(0001) surface of GaN with three quarters of the topmost gallium atoms capped by OH and the remainder by H2O, etch step *Ga + *OH + HBr(g) → *Ga-Br + H2O(g) (HBr turning OH into H2O), 1.05 nm² slab cell
functional: rev-vdW-DF2//r²SCAN+rVV10
remark: not checked against measurements; other bonds change too; the polar slab has an unscreened field; the surface is metastable, as it has a lower form
reaction energy (from the separated reactants to the separated products): -0.43 eV
reaction energy (from the separated reactants to the adsorbed products, before desorption): -0.52 eV